Computed values

Pb$_{3}$SnO$_{8}$ (Pm); OFR2; density of states within about 0.4 eV of the Fermi level 0.493 states/eV per atom
TiWTa$_{2}$C$_{4}$ (Amm2); PET-OMat-S (machine-learned potential) (remark: without LO-TO splitting); highest zone-center phonon 645 cm-1
Fe$_{2}$Se$_{3}$ (R$\bar{3}$c); DFT-PBEsol; density of states within about 0.2 eV of the Fermi level 0.638 states/eV per atom; shear modulus (Hill average) 79.85 GPa; Young's modulus (Hill average) 199.8 GPa; elastic constant C11 246.5 GPa; elastic constant C12 91.99 GPa; elastic constant C13 89.57 GPa
Al$_{6}$CuRh (Fm$\bar{3}$m); PET-OMAD-S (machine-learned potential) (remark: without LO-TO splitting); highest zone-center phonon 403 cm-1
Hf3AuAl3Si2 (P-62m); DFT-r2SCAN; density 9.495 g/cm³; mean distance to the nearest neighbour 2.632 Å; lattice constant a 6.817 Å; lattice constant c 3.778 Å; mean distance from the Au site to its 9 nearest neighbours 2.653 Å
GaIn$_{3}$LuN$_{5}$ (R3m); DFT-r2SCAN; electron effective mass 0.10 m_e
ZrHf$_{2}$S$_{4}$Te$_{2}$ (P3m1); rVV10; volume 25.5 Å³/atom
CuAuAl$_{4}$ (I422); DFT-HSE06; formation energy -0.19 eV/atom
ordered In$_{0.25}$Ga$_{0.625}$Al$_{0.125}$P (P3m1); PET-MAD-S 1.6 (machine-learned potential) (remark: without LO-TO splitting); highest zone-center phonon 453 cm-1
Mo$_{5}$Sc (C2/m), +0.75% isotropic strain within the (001) plane; DFT-r2SCAN (remark: without LO-TO splitting); highest zone-center phonon 289 cm-1
Mo2P4TaW (#38); DFT-PBEsol (remark: without LO-TO splitting); highest zone-center phonon 444 cm-1
CsMgTlF4 (I4mm); PET-MAD-S 1.6 (machine-learned potential); shear modulus (Hill average) 12.53 GPa; Young's modulus (Hill average) 33.79 GPa; elastic constant C11 79.61 GPa; elastic constant C12 30.31 GPa; elastic constant C13 20.01 GPa; elastic constant C33 48.16 GPa
MoVSe2Te2 (P3m1); HSE03; magnetic moment 0.17 μB/atom
AuK$_{5}$O$_{2}$Se (P4/mmm), at the lattice parameters of K$_{5}$AuO$_{2}$Te; DFT-r2SCAN; lowest optical phonon at the zone centre (negative if imaginary) 54.56 cm⁻¹
Al$_{3}$Co$_{4}$Ti (I4/mmm); DFT-PBEsol; lowest optical phonon at the zone centre (negative if imaginary) 204.5 cm⁻¹
AlRh6Si4 (P-6m2); BLYP; formation energy -0.60 eV/atom